{"compound": "NbSe2", "space_group": "Cm", "method": "GFN1-xTB (tight binding)", "N(E) within ~0.4 eV of EF [states/eV per atom]": 1.062}
{"compound": "pyrite-type palladium diantimonide", "method": "r²SCAN+rVV10", "N(E) within ~0.4 eV of EF [states/eV per atom]": 0.291}
{"compound": "LaB6", "space_group": "Pm-3m", "system": "neutral La vacancy, 28-atom cell", "method": "DFT (r2SCAN)", "N(E) within ~0.4 eV of EF [states/eV per atom]": 0.057}
{"compound": "Ge1 Mn3", "space_group": "Pm-3m, cubic", "system": "V(Mn) (q = 0) defect, 32-atom simulation cell", "method": "DFT (PBEsol)", "N(E) within ~0.4 eV of EF [states/eV per atom]": 1.134, "spin polarization near the Fermi level [%]": 38.00, "net spin magnetisation per cell [μB]": 39.01, "largest on-site spin moment [μB]": 1.897}
{"compound": "Sb1 Sc1 Se1 Te2", "space_group": "R3m, rhombohedral", "system": "Cl(Te) defect (next to 3 Sc), 25% Cl substitution", "method": "r²SCAN+rVV10", "N(E) within ~0.4 eV of EF [states/eV per atom]": 0.453}
{"compound": "Mo1 Nb1 S8 W2", "space_group": "Cm, monoclinic", "method": "GFN1-xTB (tight binding)", "N(E) within ~0.4 eV of EF [states/eV per atom]": 0.296}
{"compound": "Al1 Lu1 Ni1 Re1", "space_group": "F-43m, cubic", "method": "DFT (PBE)", "N(E) within ~0.4 eV of EF [states/eV per atom]": 0.784}
{"compound": "BaCuZnAs2", "space_group": "I-4m2", "system": "Ni substituting for Zn, 11.1% Ni", "method": "DFT (PBE)", "N(E) within ~0.4 eV of EF [states/eV per atom]": 0.416}